solid Fe(C5H7O3)3 (C5H7O3 has SMILES COC(=O)C=C(C)[O-]), hypothetical P-1 molecular crystal with 2 formula units in the primitive cell, packing taken from the Al analog | rev-vdW-DF2 | calculated density 1.453 g/cc | lowest optical phonon frequency at q = 0 26 cm-1
scandium and molybdenum co-doped tetragonal-phase HfO2 (P42/nmc), at 12.5% and 6.25% of cation sites, respectively, stress-free, Hf26Sc4Mo2O64 SQS supercell, one configuration | r2SCAN+rVV10 (remark: the tetragonal cell is distorted, and is tetragonal only on average) | calculated density 9.497 g/cc | effective polar phonon frequency ω_eff 249 cm-1
CoAl (Pm-3m), randomly placed interstitial O atoms, 2.8 per 100 lattice sites, begun with parallel moments | DFT (PBEsol) (remark: the interstitials may not be on their most stable site) | theoretical density 6.25 g/cc | volume change relative to the perfect crystal with the same number of lattice sites (uncertainty at least 0.5 percentage points) 2.8 %
amorphous phase of W36Si54C10, quenched from the melt | DFT (PBEsol) (remark: a learned potential made the glass) | mass per unit volume 9.68 g/cc
solid Fe(C5F5)(C5H5) (C5F5 has SMILES Fc1c(F)c(F)[c-](F)c1F), molecular crystal, SG P21/m, 2 f.u./primitive cell | rev-vdW-DF2 | calculated density 2.021 g/cc | lattice parameter along the unique axis 10.584 angstrom | lowest optical phonon frequency at q = 0 22 cm-1
solid phase of Fe(C11H18NS)(C5H5), molecular crystal in P21/c with Z = 4 in the primitive cell, ordered approximant of a disordered structure | rev-vdW-DF2 | calculated density 1.409 g/cc | lattice parameter along the unique axis 7.698 angstrom
Pca2₁ HfO2 with Sc on 9.38% and V on 9.38% of the cation sites, stress-free, Hf26Sc3V3O64 SQS supercell, one configuration | r2SCAN+rVV10 | calculated density 9.375 g/cc | effective polar phonon frequency ω_eff 266 cm-1
solid Na(C10H20O5)(hfac) (C10H20O5 has SMILES C1COCCOCCOCCOCCO1), molecular crystal in P-1 with Z = 2 in the primitive cell, ordered approximant of a disordered structure | rev-vdW-DF2 | calculated density 1.586 g/cc | lowest optical phonon frequency at q = 0 27 cm-1
titanium disilicide (Cmcm), O atoms dispersed at random in the lattice interstices, 6.1 per 100 lattice sites, begun on the site that a later DFT search found | DFT (PBEsol) | theoretical density 4.07 g/cc | volume change relative to the perfect crystal with the same number of lattice sites (uncertainty at least 0.5 percentage points) 4.4 %
dicobalt silicide (Pnma), randomly distributed substitutional Co on Si sites, defect concentration 36% on the Si sublattice, 12.0 per 100 sites overall, FM starting configuration | DFT (PBEsol) | theoretical density 8.41 g/cc | volume change relative to the perfect crystal with the same number of lattice sites (uncertainty at least 0.5 percentage points) 1.0 %
solid Fe(C13H19)2 (C13H19 has SMILES C=C(C)[CH-]C1=CCC2CC1C2(C)C), crystallizing as discrete molecules in P21, with Z = 2 for the primitive cell | rev-vdW-DF2 | calculated density 1.258 g/cc | lattice parameter along the unique axis 11.481 angstrom
tungsten (Im-3m), randomly distributed substitutional Ni on W sites, N_defects/N_sites = 12.0/100 | DFT (PBEsol) | theoretical density 18.7 g/cc | volume change relative to the perfect crystal with the same number of lattice sites (uncertainty at least 0.5 percentage points) -3.3 %
zirconium trialuminide (I4/mmm), C atoms dispersed at random in the lattice interstices, Strukturbericht D023, 5.8 defects/100 lattice sites | DFT (PBEsol) | theoretical density 4.14 g/cc | volume change relative to the perfect crystal with the same number of lattice sites (uncertainty at least 0.5 percentage points) 2.7 %
scandium trialuminide (Pm-3m), randomly distributed substitutional Mo on Sc sites, c = 5.8/100 per lattice site, or 23% relative to Sc sites only | DFT (PBEsol) | theoretical density 3.49 g/cc | volume change relative to the perfect crystal with the same number of lattice sites (uncertainty at least 0.5 percentage points) -3.2 %
O-deficient, N-doped tetragonal Hf0.5Zr0.5O2 (P42/nmc) with 3.12% N on anion sites and 1.56% compensating vacancies on O sites, +2% biaxial strain relative to the polar phase's (111) plane, lowest-energy orientation for this phase, one Hf16Zr16O61N2 SQS cell | r2SCAN+rVV10 (remark: the tetragonal cell is distorted, and is tetragonal only on average) | calculated density 8.147 g/cc | effective polar phonon frequency ω_eff 255 cm-1
solid Pr(phen)(S2CNEt2)3, molecular crystal, SG P21/c, 4 f.u./primitive cell | rev-vdW-DF2 | calculated density 1.555 g/cc | lattice parameter along the unique axis 10.708 angstrom
polar Pca2₁ ZrO2 with cation-site Y and anion-site Cl fractions of 6.25% and 3.12% respectively, stress-free, Zr30Y2O62Cl2 SQS supercell, one configuration | r2SCAN+rVV10 | calculated density 5.933 g/cc | effective polar phonon frequency ω_eff 292 cm-1
Sc-substituted m-phase Hf0.25Zr0.75O2 (P21/c) with a Sc cation fraction of 12.5% and a compensating O-vacancy fraction of 3.12%, stress-free, Zr21Hf7Sc4O62 SQS supercell, one configuration | r2SCAN+rVV10 | calculated density 6.467 g/cc | effective polar phonon frequency ω_eff 350 cm-1
monoclinic (P21/c) HfO2 with Se on 6.25% of the anion sites, stress-free, Hf32O60Se4 cell | r2SCAN+rVV10 | calculated density 10.089 g/cc | effective polar phonon frequency ω_eff 311 cm-1
iridium (Fm-3m), randomly distributed substitutional Ag on Ir sites, N_defects/N_sites = 2.9/100 | DFT (PBEsol) | theoretical density 22.3 g/cc | volume change relative to the perfect crystal with the same number of lattice sites (uncertainty at least 0.5 percentage points) 0.4 %
solid Ag4(C10H17N2)4 (C10H17N2 has SMILES CC1(C)CC2CC(C)(C)[N-]C2=N1), molecular crystal, space group Fddd, 2 formula units per primitive cell, an ordered model of a disordered crystal | rev-vdW-DF2 | calculated density 1.732 g/cc | shortest unit-cell edge 11.205 angstrom | intermediate lattice parameter 22.776 angstrom | longest cell axis length 32.843 angstrom | lowest optical phonon frequency at q = 0 30 cm-1
polar orthorhombic (space group No. 29) Hf0.5Zr0.5O2 co-substituted with Gd (6.25% of cation sites) and Ti (3.12% of cation sites) plus compensating O-site vacancies (1.56% of O sites), stress-free, Zr15Hf14Gd2TiO63 SQS supercell, one configuration | r2SCAN+rVV10 | calculated density 8.019 g/cc | effective polar phonon frequency ω_eff 291 cm-1
wurtzite-type ZnO with cadmium substituted on 8.33% of the cation sites, (0001) film, 0% biaxial strain, one Zn44Cd4O48 SQS | r2SCAN+rVV10 | calculated density 5.894 g/cc | effective polar phonon frequency perpendicular to c 398 cm-1 | ω_eff,∥ of the polar phonons (∥ c) 375 cm-1
solid Cu(C5H2F7N2)2 (C5H2F7N2 has SMILES N=C(C(F)=C([NH-])C(F)(F)F)C(F)(F)F), molecular crystal, SG P42/n, 4 f.u./primitive cell | rev-vdW-DF2 | calculated density 2.153 g/cc | lattice constant a 16.939 Å | lattice constant c 5.479 Å | lowest optical phonon frequency at q = 0 5 cm-1